Simulation summary

At the DFT-PBEsol level, PbF$_3$ in Fm$\bar{3}$m, No. 225 shows a hole effective mass (harmonic mean over directions) of 0.871 mₑ, a VRH shear modulus G of 14.96 GPa, an aggregate Young's modulus Y (VRH) of 40.87 GPa, an elastic modulus C$_{11}$ of 132.9 GPa, an elastic modulus C$_{12}$ of 9.63 GPa and an elastic modulus C$_{44}$ of 2.37 GPa.

According to DFT (r2SCAN), YSc$_2$Al$_2$N$_5$ in C2/m, No. 12 has a hole effective mass (harmonic mean over directions) of 0.477 mₑ.

At the hybrid DFT (HSE06) level, Mg2TiSiN4 in Pmn21 shows a hole effective mass (harmonic mean over directions) of 1.239 mₑ.

According to r2SCAN+D4, a sheet of N2S3Cl2 in P21 (1 layer) has a hole effective mass (harmonic mean over directions) of 1.710 mₑ.

According to DFT (r2SCAN), Li$_2$SrAsH in Cmcm, No. 63 has a hole effective mass (harmonic mean over directions) of 0.404 mₑ.

According to DFT (r2SCAN), Bi$_2$SeO$_6$ in Ccce, No. 68 (remark: doubtful) has a hole effective mass (harmonic mean over directions) of 1.635 mₑ.

According to DFT (r2SCAN), Ga7BIn4P8As4 in Fmm2 has a hole effective mass (harmonic mean over directions) of 0.191 mₑ and a mixing energy relative to Ga$_2$InP$_2$As and B$_2$InP$_2$As in the Pmm2 structure of 17.62 meV atom⁻¹.

According to SCAN+rVV10, ScIn$_4$N$_5$ in I4/m, No. 87 has a hole effective mass (harmonic mean over directions) of 0.542 mₑ.